First-principles data

Task: estimate the DFT (PBEsol) result for GaAl5N6 (#146).
Answer: CBM effective mass 0.28 m0

Task: estimate the DFT (PBEsol) result for Pb4Zr2Sb2O13 (#44) (-3.6% uniaxial strain along [100], other dimensions held).
Answer: CBM effective mass 0.34 m0

Q: What does DFT (PBE) give for ordered Hf0.4Zr0.6O2 (#166) (-1% uniaxial strain along [0001])?
A: The CBM effective mass is 0.93 m0.

Q: What does r2SCAN meta-GGA give for Li8Te3O (#221)?
A: The CBM effective mass is 0.40 m0.

Task: estimate the PBE+D3 result for Ga4TeSe2S (P3m1).
Answer: CBM effective mass 0.11 m0

Q: What does DFT (PBE) give for SnSi2Ge3 (#119) (remark: doubtful: the gap is so narrow that the bands may be inverted)?
A: The CBM effective mass is 0.13 m0.

Task: estimate the DFT (PBEsol) result for BaSrZr2O6 (Fm-3m).
Answer: CBM effective mass 0.49 m0

Task: estimate the DFT (PBE) result for Sr7CaTi8O24 (#221) (+1% biaxial strain in the (111) plane).
Answer: CBM effective mass 0.59 m0

Task: estimate the PBE+D3(BJ) result for WMoSe2Te2 (#187) (+1.5% biaxial strain in the (0001) plane).
Answer: CBM effective mass 0.65 m0

Task: estimate the r2SCAN meta-GGA result for SrMgS2 (#123) (on the lattice of SrMgSe2).
Answer: CBM effective mass 0.21 m0

Q: What does DFT (PBEsol) give for Sr2ZrTiO6 (P4/mmm) (remark: doubtful)?
A: The CBM effective mass is 0.65 m0.

Task: estimate the DFT (PBE) result for BaTi2O5 (#12) (+1.5% biaxial strain in the (001) plane).
Answer: CBM effective mass 0.92 m0

Q: What does r2SCAN+rVV10 give for Cd3MnTe4 (#25) (+4.5% biaxial strain in the (001) plane, other dimensions held)?
A: The CBM effective mass is 0.12 m0.

Task: estimate the DFT (PBEsol) result for nitratine (NaNO3) (+1% uniaxial strain along [11-20], other dimensions held).
Answer: CBM effective mass 2.43 m0

Q: What does mBJ give for LuScO3 (#156)?
A: The CBM effective mass is 1.21 m0.

Q: What does PBE+D3 give for CdInAlO4 (#160) (+2% uniaxial strain along [0001], other dimensions held) (remark: doubtful: the differences between the cells may be largely numerical noise or rounding)?
A: The CBM effective mass is 0.19 m0.

Q: What does DFT (PBEsol) give for ordered Ga0.25Al0.75N (#6) (+3.6% shear strain between [100] and [010])?
A: The CBM effective mass is 0.27 m0.

Q: What does DFT (PBE) give for Hf4SnGeSi2O16 (#115) (+0.75% biaxial strain in the (001) plane)?
A: The CBM effective mass is 0.69 m0.

Q: What does optB88-vdW give for Pb3ZrHf2O9 (#99)?
A: The CBM effective mass is 0.33 m0.

Task: estimate the r2SCAN meta-GGA result for GaAlB2N4 (#38) (remark: doubtful).
Answer: CBM effective mass 0.49 m0

Task: estimate the DFT (PBE) result for Cd2ZnTe3 (#36) (-1% biaxial strain in the (010) plane).
Answer: CBM effective mass 0.07 m0

Task: estimate the DFT (PBE) result for ordered Ge0.5Si0.5O2 (#150) (-1.6% biaxial strain in the (0001) plane).
Answer: CBM effective mass 0.56 m0

Q: What does DFT-LDA give for GeSb2S4 (#160) (+1% uniaxial strain along [0001], other dimensions held) (remark: doubtful: the gap is so narrow that the bands may be inverted)?
A: The CBM effective mass is 0.17 m0.

Task: estimate the r2SCAN meta-GGA result for ordered In0.6Al0.4N (#160).
Answer: CBM effective mass 0.12 m0